## MgTiO₃ (magnesium metatitanate) in P1̄, No. 2, neutral missing O atom (next to 2 Mg and 2 Ti), 30-site supercell
mTASK results
calculated largest Eg near the Fermi energy: 3.233 eV
calculated E_LUMO − E_HOMO: 1.724 eV
expt.: undoped MgTiO3 (R-3): band gap = 3.7 eV (298 K)

## TiSiO4 in P63mc, (10-10) surface, 4.8 Å film
LDA results
remark: doubtful: it includes the strain energy of another functional's geometry
surface energy per unit area: 1.38 J/m2

## MnCo2Al in Fm-3m, (110) surface, 4.0 Å film
r2SCAN results
magnetic moment: 1.63 μ_B/atom

## BaAg2GeS4 in I222, (001) surface, 11.9 Å film
LDA results
EA: 4.27 eV

## YNi₂Sb₂, (100)-oriented film, film thickness ~9 Å, plane indexed on the ordered lattice, Fe replacing the outermost Ni atoms
HSE06 results
magnetic moment: 0.33 μ_B/atom

## Ta₄CoAl in P4/mcc, No. 124
r2SCAN results
lattice constant a: 6.249 Å
cell parameter along the c axis: 5.025 Å
density ρ: 13.70 g/cm³
average distance from each atom to its closest neighbor: 2.549 Å
minimum interatomic distance: 2.513 Å

## Ti₂Co₃Al₃ in P4mm, No. 99, neutral missing Al atom (12-fold site), vs. pure elements, 32 atoms/cell
PBEsol results
E_f: 2.17 eV

## Si₂GeSn in P2/m, No. 10, (100) surface, slab thickness 6.7 Å, H-passivated
HSE06 results
ionisation energy: 4.65 eV

## LuHOSe in P2₁/m, No. 11, (010) surface, 7.8 Å thick film
HSE06 results
calculated band gap: 3.62 eV

## La₆In₂Al in P6̄2m, No. 189, (101̄0) surface, 7.3 Å thick film
LDA results
remark: doubtful: it includes the strain energy of another functional's geometry
surface energy per unit area: 0.97 J/m2

## TiCoGe₂ in P4/nmm, No. 129, (100) surface, 7.4 Å thick film
LDA results
remark: doubtful: it includes the strain energy of another functional's geometry
surface energy per unit area: 1.95 J/m2

## WRu2Zn in P4/mmm, (110) surface, 4.3 Å film
r2SCAN results
average distance from each atom to its closest neighbor: 2.511 Å
separation of the film's two opposite outermost atomic planes: 2.504 Å
minimum interatomic distance: 2.459 Å

## antiperovskite tetracobalt nitride, Cd at the Co position (14-fold site), 12.5% Cd-doped
HSE06 results
remark: doubtful: the cell isn't fully relaxed
N(E) within ~0.4 eV of EF: 0.166 states/eV per atom
spin polarization near the Fermi level: -43.07 %
net spin magnetisation per cell: 11.41 Bohr magnetons
max. atomic spin moment ms: 2.042 Bohr magnetons

## Rh2O3(II)-type aluminum oxide, Ir at the Al position, 1 of 16 replaced
HSE06 results
lattice constant a: 7.035 Å
b lattice parameter: 4.828 Å
cell parameter along the c axis: 4.962 Å
doped-site bond distance d_avg, averaged over the 6 nearest neighbours: 2.034 Å
relative change in volume per atom: 1.853 %

## Ag₂SnSe₂Te in Cmc2₁, No. 36, (010) surface, 7.5 Å thick film
HSE06 results
calculated minimum direct band gap: 1.516 eV

## RhAsTe in P2₁3, No. 198, (001) surface, 9.2 Å thick film
LDA results
calculated band gap: 0.00 eV